First-principles data

Q: What does r2SCAN meta-GGA give for hexagonal BaPt4Al6 in P-6m2?
A: The unscreened Drude plasma energy is 4.55 eV, the minimum unscreened ħω_p over polarizations is 3.11 eV, the lowest plasmon energy is 14.68 eV, the plasmonic quality factor −ε_1/ε_2 at 633 nm is 0.47, the fraction of incident sunlight absorbed by an opaque specimen is 35 % and the visible light transmission (VLT) through a 10 nm film is 32 %.

Q: What does r2SCAN meta-GGA give for tetragonal Sr2IrSn8 in P4/mmm?
A: The unscreened Drude plasma energy is 3.38 eV, the minimum unscreened ħω_p over polarizations is 2.63 eV, the lowest plasmon energy is 13.31 eV, the plasmonic quality factor −ε_1/ε_2 at 633 nm is 0.64, the fraction of incident sunlight absorbed by an opaque specimen is 29 % and the visible light transmission (VLT) through a 10 nm film is 19 %.

Q: What does r2SCAN meta-GGA give for V3W2Si3 in Ibam?
A: The unscreened Drude plasma energy is 2.51 eV, the minimum unscreened ħω_p over polarizations is 2.30 eV, the lowest plasmon energy is 22.21 eV, the fraction of incident sunlight absorbed by an opaque specimen is 41 %, the visible light transmission (VLT) through a 10 nm film is 19 % and the hyperbolic bandwidth is 0.00 eV.

Q: What does r2SCAN meta-GGA give for monoclinic Pt4Cu3Ga2 in C2/m?
A: The unscreened Drude plasma energy is 5.99 eV, the minimum unscreened ħω_p over polarizations is 4.32 eV, the plasmonic quality factor −ε_1/ε_2 at 633 nm is 0.53, the fraction of incident sunlight absorbed by an opaque specimen is 35 %, the visible light transmission (VLT) through a 10 nm film is 29 % and the hyperbolic bandwidth is 0.00 eV.

Q: What does r2SCAN meta-GGA give for MgPt4CuGa2 in R-3m?
A: The unscreened Drude plasma energy is 6.69 eV, the minimum unscreened ħω_p over polarizations is 6.11 eV, the lowest plasmon energy is 19.02 eV, the plasmonic quality factor −ε_1/ε_2 at 633 nm is 0.42, the fraction of incident sunlight absorbed by an opaque specimen is 35 % and the visible light transmission (VLT) through a 10 nm film is 38 %.

Q: What does r2SCAN meta-GGA give for orthorhombic HfZr2N3 in Immm?
A: The unscreened Drude plasma energy is 8.14 eV, the minimum unscreened ħω_p over polarizations is 7.21 eV, the lowest plasmon energy is 3.35 eV, the transparency window width above the plasmon energy is 0.24 eV, the plasmonic quality factor −ε_1/ε_2 at 633 nm is 7.4 and the fraction of incident sunlight absorbed by an opaque specimen is 11 %.

Q: What does r2SCAN meta-GGA give for gamma-TiCu in P4/nmm?
A: The unscreened Drude plasma energy is 4.31 eV, the minimum unscreened ħω_p over polarizations is 3.64 eV, the lowest plasmon energy is 15.11 eV, the fraction of incident sunlight absorbed by an opaque specimen is 43 %, the visible light transmission (VLT) through a 10 nm film is 15 % and the hyperbolic bandwidth is 0.00 eV.

Task: estimate the r2SCAN meta-GGA result for orthorhombic Y4CuSn8 in Pmm2.
Answer: unscreened Drude plasma energy 4.01 eV, minimum unscreened ħω_p over polarizations 2.10 eV, lowest plasmon energy 13.73 eV, plasmonic quality factor −ε_1/ε_2 at 633 nm 0.07, fraction of incident sunlight absorbed by an opaque specimen 39 % and visible light transmission (VLT) through a 10 nm film 23 %

Q: What does r2SCAN meta-GGA give for monoclinic Ca3Ag4Zn2 in C2/m?
A: The unscreened Drude plasma energy is 4.83 eV, the minimum unscreened ħω_p over polarizations is 3.87 eV, the lowest plasmon energy is 9.10 eV, the plasmonic quality factor −ε_1/ε_2 at 633 nm is 1.0, the fraction of incident sunlight absorbed by an opaque specimen is 25 % and the visible light transmission (VLT) through a 10 nm film is 35 %.

Task: estimate the r2SCAN meta-GGA result for tetragonal FeCoP in P4/nmm.
Answer: unscreened Drude plasma energy 2.00 eV, lowest plasmon energy 22.27 eV, fraction of incident sunlight absorbed by an opaque specimen 44 %, visible light transmission (VLT) through a 10 nm film 16 %, hyperbolic bandwidth 0.00 eV and absorptive part ε_2 of the interband dielectric function averaged from 800 to 2500 nm 29

Q: What does r2SCAN meta-GGA give for Ti3TaFe2 in P4/mmm?
A: The unscreened Drude plasma energy is 4.01 eV, the minimum unscreened ħω_p over polarizations is 3.13 eV, the lowest plasmon energy is 18.16 eV, the fraction of incident sunlight absorbed by an opaque specimen is 41 %, the visible light transmission (VLT) through a 10 nm film is 18 % and the hyperbolic bandwidth is 0.00 eV.

Q: What does r2SCAN meta-GGA give for orthorhombic Mg8NiIn2 in Immm?
A: The unscreened Drude plasma energy is 5.40 eV, the minimum unscreened ħω_p over polarizations is 5.24 eV, the lowest plasmon energy is 11.52 eV, the plasmonic quality factor −ε_1/ε_2 at 633 nm is 0.58, the fraction of incident sunlight absorbed by an opaque specimen is 28 % and the visible light transmission (VLT) through a 10 nm film is 13 %.

Task: estimate the r2SCAN meta-GGA result for Sr3Ni6Si2P4 in Immm.
Answer: unscreened Drude plasma energy 3.62 eV, minimum unscreened ħω_p over polarizations 2.74 eV, lowest plasmon energy 16.12 eV, plasmonic quality factor −ε_1/ε_2 at 633 nm 0.43, fraction of incident sunlight absorbed by an opaque specimen 43 % and visible light transmission (VLT) through a 10 nm film 46 %

Q: What does r2SCAN meta-GGA give for tetragonal TiNiPd2 in P4/mmm?
A: The unscreened Drude plasma energy is 2.62 eV, the lowest plasmon energy is 10.14 eV, the fraction of incident sunlight absorbed by an opaque specimen is 36 %, the visible light transmission (VLT) through a 10 nm film is 8 %, the hyperbolic bandwidth is 0.00 eV and the absorptive part ε_2 of the interband dielectric function averaged from 800 to 2500 nm is 30.

Q: What does r2SCAN meta-GGA give for monoclinic Mg3Pt7 in C2/m?
A: The unscreened Drude plasma energy is 3.92 eV, the minimum unscreened ħω_p over polarizations is 3.17 eV, the lowest plasmon energy is 23.64 eV, the plasmonic quality factor −ε_1/ε_2 at 633 nm is 0.32, the fraction of incident sunlight absorbed by an opaque specimen is 34 % and the visible light transmission (VLT) through a 10 nm film is 21 %.

Task: estimate the r2SCAN meta-GGA result for orthorhombic Ca3Zn in Pnma.
Answer: unscreened Drude plasma energy 2.63 eV, minimum unscreened ħω_p over polarizations 2.43 eV, lowest plasmon energy 3.88 eV, transparency window width above the plasmon energy 0.00 eV, plasmonic quality factor −ε_1/ε_2 at 633 nm 1.7 and fraction of incident sunlight absorbed by an opaque specimen 25 %

Task: estimate the r2SCAN meta-GGA result for BaZn2Al6 in P4/mmm.
Answer: unscreened Drude plasma energy 7.03 eV, minimum unscreened ħω_p over polarizations 3.72 eV, lowest plasmon energy 12.52 eV, plasmonic quality factor −ε_1/ε_2 at 633 nm 0.66, fraction of incident sunlight absorbed by an opaque specimen 22 % and visible light transmission (VLT) through a 10 nm film 12 %

Q: What does r2SCAN meta-GGA give for trigonal SrMgCu2Zn2 in P-3m1?
A: The unscreened Drude plasma energy is 6.03 eV, the minimum unscreened ħω_p over polarizations is 3.43 eV, the lowest plasmon energy is 10.73 eV, the plasmonic quality factor −ε_1/ε_2 at 633 nm is 0.79, the fraction of incident sunlight absorbed by an opaque specimen is 29 % and the visible light transmission (VLT) through a 10 nm film is 33 %.

Task: estimate the r2SCAN meta-GGA result for rhombohedral Ca2Pd3Au in R-3m.
Answer: unscreened Drude plasma energy 4.29 eV, minimum unscreened ħω_p over polarizations 3.93 eV, lowest plasmon energy 8.79 eV, plasmonic quality factor −ε_1/ε_2 at 633 nm 0.48, fraction of incident sunlight absorbed by an opaque specimen 39 % and visible light transmission (VLT) through a 10 nm film 31 %

Task: estimate the r2SCAN meta-GGA result for monoclinic Pt6Cu5In in P2/m.
Answer: unscreened Drude plasma energy 6.12 eV, minimum unscreened ħω_p over polarizations 5.88 eV, plasmonic quality factor −ε_1/ε_2 at 633 nm 0.43, fraction of incident sunlight absorbed by an opaque specimen 33 %, visible light transmission (VLT) through a 10 nm film 27 % and hyperbolic bandwidth 0.00 eV

Task: estimate the r2SCAN meta-GGA result for tetragonal SrMg2InSi in I4mm.
Answer: unscreened Drude plasma energy 4.09 eV, minimum unscreened ħω_p over polarizations 2.53 eV, lowest plasmon energy 11.93 eV, fraction of incident sunlight absorbed by an opaque specimen 48 %, visible light transmission (VLT) through a 10 nm film 24 % and hyperbolic bandwidth 0.51 eV

Task: estimate the r2SCAN meta-GGA result for hexagonal Sc3Ir2Sn3 in P-62m.
Answer: unscreened Drude plasma energy 3.99 eV, minimum unscreened ħω_p over polarizations 3.29 eV, lowest plasmon energy 15.14 eV, plasmonic quality factor −ε_1/ε_2 at 633 nm 0.13, fraction of incident sunlight absorbed by an opaque specimen 39 % and visible light transmission (VLT) through a 10 nm film 26 %

Q: What does r2SCAN meta-GGA give for cubic VCrFeGe in F-43m?
A: The unscreened Drude plasma energy is 2.73 eV, the lowest plasmon energy is 9.14 eV, the fraction of incident sunlight absorbed by an opaque specimen is 45 %, the visible light transmission (VLT) through a 10 nm film is 10 % and the absorptive part ε_2 of the interband dielectric function averaged from 800 to 2500 nm is 21.

Q: What does r2SCAN meta-GGA give for Am2O2Se in P-3m1?
A: The unscreened Drude plasma energy is 1.35 eV, the minimum unscreened ħω_p over polarizations is 1.24 eV, the lowest plasmon energy is 13.85 eV, the fraction of incident sunlight absorbed by an opaque specimen is 77 %, the visible light transmission (VLT) through a 10 nm film is 92 % and the hyperbolic bandwidth is 0.00 eV.

Q: What does r2SCAN meta-GGA give for orthorhombic Hf3NiRh2Ga2Al in Amm2?
A: The unscreened Drude plasma energy is 3.06 eV, the minimum unscreened ħω_p over polarizations is 1.67 eV, the lowest plasmon energy is 17.48 eV, the fraction of incident sunlight absorbed by an opaque specimen is 46 %, the visible light transmission (VLT) through a 10 nm film is 20 % and the hyperbolic bandwidth is 0.16 eV.

Q: What does r2SCAN meta-GGA give for tetragonal Ta3As in I-4?
A: The unscreened Drude plasma energy is 1.84 eV, the minimum unscreened ħω_p over polarizations is 1.65 eV, the lowest plasmon energy is 21.71 eV, the fraction of incident sunlight absorbed by an opaque specimen is 42 %, the visible light transmission (VLT) through a 10 nm film is 19 % and the hyperbolic bandwidth is 0.00 eV.

Q: What does r2SCAN meta-GGA give for orthorhombic WCo2B4 in Immm?
A: The unscreened Drude plasma energy is 4.04 eV, the minimum unscreened ħω_p over polarizations is 3.36 eV, the fraction of incident sunlight absorbed by an opaque specimen is 43 %, the visible light transmission (VLT) through a 10 nm film is 19 %, the hyperbolic bandwidth is 0.00 eV and the absorptive part ε_2 of the interband dielectric function averaged from 800 to 2500 nm is 33.

Q: What does r2SCAN meta-GGA give for tetragonal MnFe2 in I4/mmm?
A: The unscreened Drude plasma energy is 2.60 eV, the minimum unscreened ħω_p over polarizations is 1.36 eV, the lowest plasmon energy is 15.33 eV, the plasmonic quality factor −ε_1/ε_2 at 633 nm is 0.20, the fraction of incident sunlight absorbed by an opaque specimen is 35 % and the visible light transmission (VLT) through a 10 nm film is 16 %.

Task: estimate the r2SCAN meta-GGA result for cubic Ru2ZrGa in Fm-3m.
Answer: unscreened Drude plasma energy 4.69 eV, lowest plasmon energy 15.78 eV, fraction of incident sunlight absorbed by an opaque specimen 48 %, visible light transmission (VLT) through a 10 nm film 20 % and absorptive part ε_2 of the interband dielectric function averaged from 800 to 2500 nm 15

Q: What does r2SCAN meta-GGA give for Ti3PtC in R-3c?
A: The unscreened Drude plasma energy is 2.67 eV, the minimum unscreened ħω_p over polarizations is 2.38 eV, the lowest plasmon energy is 11.34 eV, the fraction of incident sunlight absorbed by an opaque specimen is 49 %, the visible light transmission (VLT) through a 10 nm film is 26 % and the hyperbolic bandwidth is 0.00 eV.

Task: estimate the r2SCAN meta-GGA result for rhombohedral Sr2Ag15Zn2 in R-3m.
Answer: unscreened Drude plasma energy 5.10 eV, minimum unscreened ħω_p over polarizations 4.66 eV, lowest plasmon energy 7.23 eV, plasmonic quality factor −ε_1/ε_2 at 633 nm 2.8, fraction of incident sunlight absorbed by an opaque specimen 16 % and visible light transmission (VLT) through a 10 nm film 45 %

Q: What does r2SCAN meta-GGA give for Mg5In2Ga2 in Cmce?
A: The unscreened Drude plasma energy is 5.15 eV, the minimum unscreened ħω_p over polarizations is 4.02 eV, the lowest plasmon energy is 11.97 eV, the plasmonic quality factor −ε_1/ε_2 at 633 nm is 1.1, the fraction of incident sunlight absorbed by an opaque specimen is 20 % and the visible light transmission (VLT) through a 10 nm film is 17 %.